Computed values

the gas-phase dissociative electron attachment e⁻ + Al(SiMe3)Cl → Al(SiMe3)⁻ + Cl was studied in r²SCAN-D4//ωB97X-D3(BJ) (remark: not checked against measurements), where its thermochemical reaction threshold ΔE(0 K) equals 3.56 eV.
Within r²SCAN-D4//ωB97X-D3(BJ), dissociative electron attachment to gas-phase Nb(SH)₅ forming SH⁻ and Nb(SH)₄ (remark: not checked against measurements) is found to have a thermochemical reaction threshold ΔE(0 K) of -0.15 eV.